First-principles data

Compound, Space group, Method, Result
Pt3TeSe5, #156, optB88-vdW, average DOS within approximately ±0.2 eV of the Fermi level 0.300 states/eV per atom
TiMoN, P4/nmm, r2SCAN+rVV10, average DOS within approximately ±0.2 eV of the Fermi level 0.555 states/eV per atom
TiNbWAg, #47, DFT (PBEsol), average DOS within approximately ±0.2 eV of the Fermi level 0.866 states/eV per atom; Fermi velocity averaged over the Fermi surface 3.662 10⁵ m/s; modulus of rigidity (Hill average) 66.69 GPa; E_Hill 179.2 GPa; ħω_p (directional average) 4.909 eV; directionally averaged resistivity–mean free path product 9.270 10⁻¹⁶ Ω m²
SrZrPt2Zn2, #164, r2SCAN+SOC, average DOS within approximately ±0.2 eV of the Fermi level 0.653 states/eV per atom